With ωB97X-D3(BJ), we obtain for the gas-phase reaction GeH4 + CH3CH(CH3)OH → GeH3OCH(CH3)2 + H2 a reaction entropy at 298 K and 1 bar of -24.1 J/(mol K) and a zero-point contribution to the reaction enthalpy of -15.7 kJ/mol.

Calculations on the gas-phase reaction Ru(cymene) + C6H5OH → RuH(OC6H5)(cymene) (second reactant: a molecular model of a phenolic hydroxyl; surface modeled: an oxidised carbon mask, or a resist; cymene: p-cymene) with ωB97X-D3(BJ) (ωB97X-V for some structures) (remark: the new group bends back onto the metal, which a surface may not allow) yield a reaction entropy at 298 K and 1 bar of -219.3 J/(mol K) and a zero-point contribution to the reaction enthalpy of 3.1 kJ/mol.

Calculations on the gas-phase addition Mo((CH3)3CN)2(N(CH3)2)2 + SiH4 → Mo((CH3)3CNH)((CH3)3CN)(N(CH3)2)2(SiH3) with ωB97X-D3(BJ) yield a reaction entropy at 298 K and 1 bar of -176.4 J/(mol K) and a zero-point contribution to the reaction enthalpy of 19.5 kJ/mol.

Calculations on the gas-phase protolysis TaH3Cp2 + HCl → TaH2Cp2Cl + H2 with ωB97X-D3(BJ) yield a reaction entropy at 298 K and 1 bar of -20.1 J/(mol K) and a zero-point contribution to the reaction enthalpy of -5.8 kJ/mol.

With ωB97X-D3(BJ), we obtain for vapor-phase HF addition to RuO4 producing RuO3(OH)F (remark: a species has a lower, rearranged form) a reaction entropy at 298 K and 1 bar of -123.1 J/(mol K) and a zero-point contribution to the reaction enthalpy of 11.6 kJ/mol.

Calculations on the gas-phase reaction CuCl + GeH3 → Cu + GeH3Cl with ωB97X-D3(BJ) yield a reaction entropy at 298 K and 1 bar of -37.2 J/(mol K) and a zero-point contribution to the reaction enthalpy of 9.6 kJ/mol.

Calculations on the gas-phase reaction SiCl3(CH2CH2CH3) + Si(NH2)(OSiH3)3 → SiCl2(NH2)(CH2CH2CH3) + SiCl(OSiH3)3 (second reactant: a molecular model of an amino group on oxide; surface modeled: silicon oxynitride) with ωB97X-D3(BJ) yield a reaction entropy at 298 K and 1 bar of 6.3 J/(mol K).

With ωB97X-D3(BJ), we obtain for the exchange reaction RuCl2(CO)3(g) + Zn(C2H5)2(g) → Ru(C2H5)Cl(CO)3(g) + Zn(C2H5)Cl(g) a reaction entropy at 298 K and 1 bar of -23.8 J/(mol K) and a zero-point contribution to the reaction enthalpy of 2.9 kJ/mol.